## In2CuLiTe4 (I-4)
CHGNet 0.3.0 (machine-learned potential) results
ΔH_mix relative to CuInTe2 (I-42d) and LiInTe2 (I-42d): 0.029 meV per atom